DFT results

Calculations on the rubidium chromium fluoride Rb2CrF4 in P4/mmm with r2SCAN+U yield a density of 3.37 g/cm³ and an energy above competing phases of 82 meV/atom. Calculations on Ca3Sc2Si3O12 garnet with DFT-r2SCAN yield a density of 3.52 g/cm³, an energy above competing phases of -41 meV/atom and a cohesive energy of 6.58 eV/atom. With r2SCAN+D4, we obtain for IrSeBr in P-3 a density of 8.75 g/cm³. Calculations on the rubidium molybdenum selenide Rb2MoSe4 in Pnma with r2SCAN+rVV10 yield a density of 4.23 g/cm³, an energy above competing phases of -20 meV/atom and a cohesive energy of 3.62 eV/atom. With r2SCAN+U, we obtain for the vanadium oxide V2O5 in P4/nmm a density of 3.32 g/cm³. In the lab, V2O5 (Pmmn) shows a density of 3.35 g/cm³ (298 K). With rev-vdW-DF2, we obtain for the potassium sodium gallium arsenide K2NaGaAs2 in Ibam a density of 3.26 g/cm³ and an energy above competing phases of -51 meV/atom. In experiments on it, the density is 3.25 g/cm³ (X-ray density). Calculations on SrCaCu2O4 in P4/mmm with r2SCAN+rVV10 yield a density of 5.41 g/cm³, an energy above competing phases of 5 meV/atom and a cohesive energy of 5.00 eV/atom. Calculations on half-Heusler MnPdSb in F-43m with DFT-r2SCAN yield a density of 7.62 g/cm³, an energy above competing phases of 242 meV/atom, a cohesive energy of 3.53 eV/atom and a states at Fermi level of 0.36 per eV per atom.